Formula  System  Functional  ⁴⁷Ti Fermi contact term a_iso [MHz]  ⁴⁷Ti anisotropic hyperfine coupling b (A∥ = a + 2b) [MHz]  ⁴⁷Ti quadrupolar coupling constant [MHz]  Integrated spin magnetization in the atom's Voronoi volume [electrons]
rutile (titanium dioxide)  Ga_Ti center, charge +1, spin 1, about Cs symmetry, nucleus: Ti with 6 O at 1.84 to 2.13 Å, 2.13 Å from the atom with the most spin, mean of 2 alike  DD-PBE0 on HSE06 geometries  1.30  -0.09  -14.1  -0.022